rhombohedral GdBiI6 [#146]; r²SCAN+rVV10; largest atomic moment: 7.01 μB; magnetisation: 0.24 T; lead of parallel spins over the best other order: 0.0 meV per magnetic atom